Simulation summary

DFT-PBEsol gives an iron monoantimonide(11-20) slab [P63/mmc] (thickness t = 4.0 Å) (remark: doubtful: it includes the strain energy of another functional's geometry) a surface energy of 1.24 J/m2.